Compound & Symmetry & Method & Remark & Energy of mixing ΔE_mix (reference states: LiMgAs and LiZnAs, both in space group F-43m) [meV/atom] \\
\hline
Li2MgZnAs2 & P-4m2 & PBEsol+D3(BJ) & doubtful: it includes the strain energy of another functional's geometry & 18.31 \\